Calculated properties

According to r²SCAN shifted to the HSE06 gap, NaLiSnF6 in P-31c has a direct absorption onset at α = 1 μm⁻¹ of 8.07 eV, a calculated onset energy in excess of the band gap E_g of 0.14 eV, a direct absorption onset at α = 10 μm⁻¹ of 8.49 eV, an absorption coefficient at 589 nm from direct transitions of 0.00 per μm and a limiting efficiency of a 0.5-micrometre-thick solar cell based on the direct absorption spectrum of 0.0 %. At the r²SCAN shifted to the HSE06 gap level, AlVO4 in Pnc2 shows a direct absorption onset at α = 1 μm⁻¹ of 3.34 eV, a calculated onset energy in excess of the band gap E_g of 0.08 eV, a direct absorption onset at α = 10 μm⁻¹ of 3.43 eV, an absorption coefficient at 589 nm from direct transitions of 0.00 per μm and a limiting efficiency of a 0.5-micrometre-thick solar cell based on the direct absorption spectrum of 2.0 %. At the r²SCAN+rVV10 shifted to the HSE06 gap level, C8H8Cl2O6 in P21/c shows a direct absorption onset at α = 1 μm⁻¹ of 3.82 eV, a calculated onset energy in excess of the band gap E_g of 0.00 eV, a direct absorption onset at α = 10 μm⁻¹ of 4.00 eV, an absorption coefficient at 589 nm from direct transitions of 0.00 per μm and a limiting efficiency of a 0.5-micrometre-thick solar cell based on the direct absorption spectrum of 0.2 %. According to r²SCAN shifted to the HSE06 gap, RbBiO2 in C2/c has a direct absorption onset at α = 1 μm⁻¹ of 3.74 eV, a calculated onset energy in excess of the band gap E_g of 0.68 eV, a direct absorption onset at α = 10 μm⁻¹ of 4.24 eV, an absorption coefficient at 589 nm from direct transitions of 0.00 per μm and a limiting efficiency of a 0.5-micrometre-thick solar cell based on the direct absorption spectrum of 1.3 %. At the r²SCAN+rVV10 shifted to the HSE06 gap level, LiCrP2S7 in C2 shows a direct absorption onset at α = 1 μm⁻¹ of 3.06 eV, a calculated onset energy in excess of the band gap E_g of 0.04 eV, a direct absorption onset at α = 10 μm⁻¹ of 3.47 eV, an absorption coefficient at 589 nm from direct transitions of 0.00 per μm and a limiting efficiency of a 0.5-micrometre-thick solar cell based on the direct absorption spectrum of 3.7 %. At the r²SCAN+rVV10 shifted to the HSE06 gap level, Hf(HPO3)2 in P-3 shows a direct absorption onset at α = 1 μm⁻¹ of 7.40 eV, a calculated onset energy in excess of the band gap E_g of 0.43 eV, a direct absorption onset at α = 10 μm⁻¹ of 7.62 eV, an absorption coefficient at 589 nm from direct transitions of 0.00 per μm and a limiting efficiency of a 0.5-micrometre-thick solar cell based on the direct absorption spectrum of 0.0 %. At the r²SCAN+U shifted to the HSE06 gap level, Na2VO(SO4)2 in P212121 shows a direct absorption onset at α = 1 μm⁻¹ of 4.31 eV, a calculated onset energy in excess of the band gap E_g of 0.13 eV, a direct absorption onset at α = 10 μm⁻¹ of 5.45 eV, an absorption coefficient at 589 nm from direct transitions of 0.00 per μm and a limiting efficiency of a 0.5-micrometre-thick solar cell based on the direct absorption spectrum of 0.0 %. According to r²SCAN shifted to the HSE06 gap, CsOsF6 in R-3 has a direct absorption onset at α = 1 μm⁻¹ of 3.83 eV, a calculated onset energy in excess of the band gap E_g of 0.00 eV, a direct absorption onset at α = 10 μm⁻¹ of 6.62 eV, an absorption coefficient at 589 nm from direct transitions of 0.00 per μm and a limiting efficiency of a 0.5-micrometre-thick solar cell based on the direct absorption spectrum of 0.1 %. At the r²SCAN shifted to the HSE06 gap + SOC level, Ba3Bi2F12 in P1 shows a direct absorption onset at α = 1 μm⁻¹ of 5.76 eV, a calculated onset energy in excess of the band gap E_g of 0.02 eV, a direct absorption onset at α = 10 μm⁻¹ of 5.86 eV, an absorption coefficient at 589 nm from direct transitions of 0.00 per μm and a limiting efficiency of a 0.5-micrometre-thick solar cell based on the direct absorption spectrum of 0.0 %. According to r²SCAN+rVV10 shifted to the HSE06 gap, ThI3Cl in C2/m has a direct absorption onset at α = 1 μm⁻¹ of 3.64 eV, a calculated onset energy in excess of the band gap E_g of 0.23 eV, a direct absorption onset at α = 10 μm⁻¹ of 3.87 eV, an absorption coefficient at 589 nm from direct transitions of 0.00 per μm and a limiting efficiency of a 0.5-micrometre-thick solar cell based on the direct absorption spectrum of 0.8 %. At the r²SCAN+U+rVV10 shifted to the HSE06 gap level, Cs3KMn2Br8 in P-3m1 shows a direct absorption onset at α = 1 μm⁻¹ of 4.98 eV, a calculated onset energy in excess of the band gap E_g of 0.14 eV, a direct absorption onset at α = 10 μm⁻¹ of 5.91 eV, an absorption coefficient at 589 nm from direct transitions of 0.00 per μm and a limiting efficiency of a 0.5-micrometre-thick solar cell based on the direct absorption spectrum of 0.0 %. At the r²SCAN+rVV10 shifted to the HSE06 gap level, C10H9N in P21/c shows a direct absorption onset at α = 1 μm⁻¹ of 3.72 eV, a calculated onset energy in excess of the band gap E_g of 0.03 eV, a direct absorption onset at α = 10 μm⁻¹ of 3.92 eV, an absorption coefficient at 589 nm from direct transitions of 0.00 per μm and a limiting efficiency of a 0.5-micrometre-thick solar cell based on the direct absorption spectrum of 0.5 %. According to r²SCAN shifted to the HSE06 gap, trigonal Na4Ti5O12 has a direct absorption onset at α = 1 μm⁻¹ of 4.31 eV, a calculated onset energy in excess of the band gap E_g of 0.10 eV, a direct absorption onset at α = 10 μm⁻¹ of 4.57 eV, an absorption coefficient at 589 nm from direct transitions of 0.00 per μm and a limiting efficiency of a 0.5-micrometre-thick solar cell based on the direct absorption spectrum of 0.0 %. According to r²SCAN shifted to the HSE06 gap, GaGeF5 in Immm has a direct absorption onset at α = 1 μm⁻¹ of 5.74 eV, a calculated onset energy in excess of the band gap E_g of 1.11 eV, a direct absorption onset at α = 10 μm⁻¹ of 5.76 eV, an absorption coefficient at 589 nm from direct transitions of 0.00 per μm and a limiting efficiency of a 0.5-micrometre-thick solar cell based on the direct absorption spectrum of 0.0 %. At the r²SCAN shifted to the HSE06 gap level, Ta2O5 in Pbam shows a direct absorption onset at α = 1 μm⁻¹ of 4.88 eV, a calculated onset energy in excess of the band gap E_g of 0.29 eV, a direct absorption onset at α = 10 μm⁻¹ of 5.43 eV, an absorption coefficient at 589 nm from direct transitions of 0.00 per μm and a limiting efficiency of a 0.5-micrometre-thick solar cell based on the direct absorption spectrum of 0.0 %. According to r²SCAN+U shifted to the HSE06 gap, K3BiNi2O6 in C2/m has a direct absorption onset at α = 1 μm⁻¹ of 3.53 eV, a calculated onset energy in excess of the band gap E_g of 0.71 eV, a direct absorption onset at α = 10 μm⁻¹ of 4.11 eV, an absorption coefficient at 589 nm from direct transitions of 0.00 per μm and a limiting efficiency of a 0.5-micrometre-thick solar cell based on the direct absorption spectrum of 1.6 %. At the r²SCAN shifted to the HSE06 gap + SOC level, KPb2YBr8 in P2/m shows a direct absorption onset at α = 1 μm⁻¹ of 3.54 eV, a calculated onset energy in excess of the band gap E_g of 0.29 eV, a direct absorption onset at α = 10 μm⁻¹ of 3.73 eV, an absorption coefficient at 589 nm from direct transitions of 0.00 per μm and a limiting efficiency of a 0.5-micrometre-thick solar cell based on the direct absorption spectrum of 1.1 %. At the r²SCAN+rVV10 shifted to the HSE06 gap level, Rb2(HTe)(SeH) in Pm shows a direct absorption onset at α = 1 μm⁻¹ of 3.52 eV, a calculated onset energy in excess of the band gap E_g of 0.02 eV, a direct absorption onset at α = 10 μm⁻¹ of 4.16 eV, an absorption coefficient at 589 nm from direct transitions of 0.00 per μm and a limiting efficiency of a 0.5-micrometre-thick solar cell based on the direct absorption spectrum of 1.2 %. At the r²SCAN shifted to the HSE06 gap level, PaVO5 in C2/c shows a direct absorption onset at α = 1 μm⁻¹ of 4.59 eV, a calculated onset energy in excess of the band gap E_g of 0.16 eV, a direct absorption onset at α = 10 μm⁻¹ of 4.84 eV, an absorption coefficient at 589 nm from direct transitions of 0.00 per μm and a limiting efficiency of a 0.5-micrometre-thick solar cell based on the direct absorption spectrum of 0.0 %. At the r²SCAN shifted to the HSE06 gap level, KBeInF6 in P21/m shows a direct absorption onset at α = 1 μm⁻¹ of 7.67 eV, a calculated onset energy in excess of the band gap E_g of 0.26 eV, a direct absorption onset at α = 10 μm⁻¹ of 7.99 eV, an absorption coefficient at 589 nm from direct transitions of 0.00 per μm and a limiting efficiency of a 0.5-micrometre-thick solar cell based on the direct absorption spectrum of 0.0 %. According to r²SCAN+rVV10 shifted to the HSE06 gap, Tl2AsF5 in Cmcm has a direct absorption onset at α = 1 μm⁻¹ of 4.93 eV, a calculated onset energy in excess of the band gap E_g of 0.22 eV, a direct absorption onset at α = 10 μm⁻¹ of 5.07 eV, an absorption coefficient at 589 nm from direct transitions of 0.00 per μm and a limiting efficiency of a 0.5-micrometre-thick solar cell based on the direct absorption spectrum of 0.0 %. At the r²SCAN shifted to the HSE06 gap level, BaBe2Si2O7 in Pnma shows a direct absorption onset at α = 1 μm⁻¹ of 8.22 eV, a calculated onset energy in excess of the band gap E_g of 0.62 eV, a direct absorption onset at α = 10 μm⁻¹ of 8.57 eV, an absorption coefficient at 589 nm from direct transitions of 0.00 per μm and a limiting efficiency of a 0.5-micrometre-thick solar cell based on the direct absorption spectrum of 0.0 %. At the r²SCAN+rVV10 shifted to the HSE06 gap level, C10H8F5O4Re in P-1 shows a direct absorption onset at α = 1 μm⁻¹ of 3.33 eV, a calculated onset energy in excess of the band gap E_g of 0.03 eV, a direct absorption onset at α = 10 μm⁻¹ of 3.59 eV, an absorption coefficient at 589 nm from direct transitions of 0.00 per μm and a limiting efficiency of a 0.5-micrometre-thick solar cell based on the direct absorption spectrum of 1.8 %. According to r²SCAN+U shifted to the HSE06 gap, Na2UBr6 in P-3m1 has a direct absorption onset at α = 1 μm⁻¹ of 3.66 eV, a calculated onset energy in excess of the band gap E_g of 0.75 eV, a direct absorption onset at α = 10 μm⁻¹ of 4.30 eV, an absorption coefficient at 589 nm from direct transitions of 0.00 per μm and a limiting efficiency of a 0.5-micrometre-thick solar cell based on the direct absorption spectrum of 1.5 %.